Formula, Symmetry, System, Method, Remark, DOS within ~0.2 eV of EF [states/eV per atom]
intermetallic VRh2Ga(110) slab, "P4/mmm, tetragonal", d_slab = 3.9 Å, r2SCAN+SOC, -, 1.103
SrAg4, I4/mmm, -, GGA-PBEsol, -, 0.374
strontium palladium zinc germanide (SrPdZnGe2), "I-4m2, tetragonal", "(100) surface plane, d_slab = 6.4 Å", LDA, doubtful, 0.511
zirconium oxide (Zr2O), "P42/mnm, tetragonal", "(001) surface plane, d_slab = 9.8 Å", LDA, -, 0.816